Calculated properties

Compound & Symmetry & Case & Functional & Remark & Result & experiment \\
\hline
Al6CuIr2Pt3 & Cmmm, orthorhombic & - & PET-OMat-S (machine-learned potential) & - & formation energy -0.82 eV per atom & - \\
Ni8Zr5Ti3 & I4/mmm & - & EAM (force field) & - & V/N 15.0 Å3/atom & - \\
Sc6AlGaO2 & Fmmm & - & r2SCAN meta-GGA & - & a-axis lattice constant 6.566 Å; lattice parameter b 8.470 Å; c-axis lattice parameter 12.20 Å; mass density 3.900 g/cm³; avg. NN distance rNN 2.355 Å; shortest Ga–neighbor distance in the first coordination shell 3.034 Å & - \\
PPbZr2 & P6_3/mmc, hexagonal & - & DFT-LDA & doubtful: it includes the strain energy of another functional's geometry & formation energy -0.97 eV per atom & - \\
Cu2Se2TeTi & Imm2, orthorhombic & +3% (001) biaxial strain, out-of-plane dimension fixed & r2SCAN meta-GGA & - & mh* (harmonic average over directions) 0.671 m_0; strain energy 15.79 meV/atom; ⟨σ∥⟩ (tension positive) 3.531 GPa & - \\
Pd2Pt2Si & Cmmm, orthorhombic & - & MVS & - & calculated band gap Eg 0.00 eV & - \\
Br2Li5N & Immm, orthorhombic & - & PBEsol+D3(BJ) & - & V/N 16.3 Å3/atom & - \\
F6Na2Zr & P-31m, trigonal & - & HSE06 hybrid DFT & - & calculated Eg (direct) 9.401 eV & - \\
HfGeO4 & P-4m2 & - & DFT-LDA & - & calculated band gap Eg 1.15 eV & - \\
MgO3Ti & P4mm, tetragonal & - & r²SCAN+D3(BJ) & - & a-axis lattice constant 3.685 Å; c-axis lattice parameter 4.494 Å; mass density 3.271 g/cm³; avg. NN distance rNN 1.875 Å & MgO3Ti (hexagonal, R-3): density = 4 g/cm³ (approximate) \\
PbCuPt2O6 & Cmmm & - & r2SCAN meta-GGA & - & mass density 10.23 g/cm³; avg. NN distance rNN 2.034 Å; a-axis lattice constant 7.302 Å; lattice parameter b 10.49 Å; c-axis lattice parameter 3.208 Å; mean Cu-site bond distance (CN = 4) 1.988 Å & - \\
ordered NaMgAs0.5P0.5 & P-4m2, tetragonal & - & PET-OMAD-S (machine-learned potential) & - & elastic stiffness c44 22.46 GPa; isotropic Poisson ratio (VRH) 0.242; longitudinal sound velocity vl (polycrystalline) 5.495 km/s; S-wave velocity of the polycrystalline material 3.206 km/s; Debye characteristic temperature from elastic data 378.1 K & - \\
CdIn4Se7 & C2/c, monoclinic & - & rMS-RPBEl & - & calculated band gap Eg 0.53 eV & - \\
Bi2GaS6Sb & R3m, rhombohedral & under 1.5 GPa & HSE06+D3(BJ) & - & electron effective mass m* 0.25 m_0 & - \\
O4Os & I-42m, tetragonal & under 2 GPa & HSE06+D3 & - & electron effective mass m* 1.68 m_0 & - \\
AgInSn & R3m, rhombohedral & - & r²SCAN+rVV10 & doubtful: it includes the strain energy of another functional's geometry & formation energy 0.11 eV per atom & - \\